Calculated properties

| formula | system | theory | remark | thermodynamic threshold (T = 0 K) [eV] |
|---|---|---|---|---|
| gas-phase dissociative electron attachment e⁻ + GeH3(iPr) → GeH2(iPr) + H⁻ | - | r2SCAN-D4//ωB97X-D3(BJ) | not checked against measurements | 2.79 |
| gas-phase dissociative electron attachment e⁻ + SnMe3(iPr) → SnMe3⁻ + iPr | - | PBE0-D3(BJ)//ωB97X-D3(BJ) | not checked against measurements | 1.03 |
| dissociative electron attachment to gas-phase CrOF₃ yielding CrOF₂⁻ + F | - | PBE0-D3(BJ)//ωB97X-D3(BJ) | not checked against measurements; the double hybrid and the other functionals disagree | 1.07 |
| the gas-phase ion-pair formation e⁻ + SnF3(OH) → SnF3⁺ + OH⁻ + e⁻ | - | r2SCAN-D4//ωB97X-D3(BJ) | not checked against measurements | 12.05 |
| gas-phase dissociative ionization e⁻ + AlF3(NHMe2) → AlF2(NHMe2) + F⁺ + 2 e⁻ | - | CCSD(T)//ωB97X-D3(BJ) | not checked against measurements | 24.56 |
| gas-phase ion-pair formation e⁻ + Zr(OMe)4(NH3) → Zr(OMe)3(NH3)⁺ + OCH3⁻ + e⁻ | - | B2GP-PLYP-D3(BJ)//ωB97X-D3(BJ) | not checked against measurements | 7.61 |
| gas-phase dissociative electron attachment e⁻ + TeMeBr → TeBr⁻ + CH3 | - | ωB97M-V//ωB97X-D3(BJ) | not checked against measurements | -0.15 |
| gas-phase dissociative ionization e⁻ + HfMeF2 → HfF2⁺ + CH3 + 2 e⁻ | - | CCSD(T)//ωB97X-D3(BJ) | not checked against measurements | 10.67 |
| dissociative electron ionisation of an isolated MnI(CO)₃ molecule into MnI(CO)₂⁺, neutral CO and 2 outgoing electrons | - | B2GP-PLYP-D3(BJ)//ωB97X-D3(BJ) | not checked against measurements; a ground state's spin is unsure | 8.40 |
| gas-phase dissociative ionization e⁻ + Htriaz → (CH3)2CHNHNNC(CH3)2⁺ + H + 2 e⁻ | parent molecule: 1,3-diisopropyltriazene | B2GP-PLYP-D3(BJ)//ωB97X-D3(BJ) | this method's mean absolute error is over its lab check's limit | 9.20 |
| gas-phase ion-pair formation e⁻ + HfCl2(OMe) → HfCl(OMe)⁺ + Cl⁻ + e⁻ | - | r2SCAN-D4//ωB97X-D3(BJ) | not checked against measurements | 8.46 |
| gas-phase dissociative ionization e⁻ + Al(CH2SiMe3)Cl2 → Al(CH2SiMe3)Cl + Cl⁺ + 2 e⁻ | - | PBE0-D3(BJ)//ωB97X-D3(BJ) | not checked against measurements | 17.95 |
| the gas-phase dissociative electron attachment e⁻ + iPrNH2 → NHiPr⁻ + H | parent molecule: isopropylamine | r2SCAN-D4//ωB97X-D3(BJ) | not checked against measurements | 3.41 |
| reaction C₂H₂(g) + e⁻ → C₂H⁺(g) + H(g) + 2e⁻ | parent molecule: acetylene | r2SCAN-D4//ωB97X-D3(BJ) | - | 16.89 |
| the gas-phase dissociative ionization e⁻ + SnCl3(O2CH) → SnCl3 + O2CH⁺ (rearranged) + 2 e⁻ | - | ωB97M-V//ωB97X-D3(BJ) | not checked against measurements | 11.10 |
| gas-phase dissociative ionization e⁻ + Pt(MeCp)Me3 → PtMe3⁺ + MeCp + 2 e⁻ | - | ωB97M-V//ωB97X-D3(BJ) | not checked against measurements | 9.84 |